AM05 gives KAuP₂ in Cm a formation energy of -0.30 eV per atom.
SevenNet-l3i5 (machine-learned potential) predicts that Cs3RbSr2Ca2As4 in Fmm2 has a formation energy of -0.82 eV per atom.
PBEsol gives ScSn2NbO6 in Amm2 a formation energy of -2.37 eV per atom.
PET-OMat-S (machine-learned potential) gives A15 V₃Ge a formation energy of -0.33 eV per atom. In experiments on V3Ge (Pm-3n), the formation enthalpy is -141.2 kJ/mol (cubic, 298 K).
HSE06 gives SrCo₂Al₃ in P6/mmm a formation energy of -0.04 eV per atom.
MACE-MPA-0 (machine-learned potential) gives KRuO₃ in P2₁/m a formation energy of -1.32 eV per atom.
LDA predicts that caesium hafnium iodide in Fm3̄m has a formation energy of -1.81 eV per atom.
optB88-vdW gives LiZn2AlSe4 in I-4 a formation energy of -0.95 eV per atom.
PBEsol gives Sr₂CuAgAl₄Si₂ in C2 (remark: doubtful: it relaxed to a cell whose proportions differ from the given one's by over 8%) a formation energy of -0.33 eV per atom.
LDA predicts that CaMg₃PAsI₂ in Pm has a formation energy of -1.09 eV per atom.
RPA@r2SCAN predicts that B19 MoRh (remark: doubtful: it includes the strain energy of another functional's geometry) has a formation energy of -0.21 eV per atom.
r²SCAN predicts that AgCuZnSiTe4 in I-4 has a formation energy of -0.21 eV per atom.
rVV10 gives SnPt₂SSe₅ in P3m1 a formation energy of -0.34 eV per atom.
r²SCAN gives Sr2TiO3F2 in P4/nmm a formation energy of -3.68 eV per atom.
r²SCAN gives HgAl₂Se₂Te₂ in C2 a formation energy of -0.65 eV per atom.
LAK gives HfTi2Os3Al6 in Imm2 (remark: doubtful: it includes the strain energy of another functional's geometry) a formation energy of -0.59 eV per atom.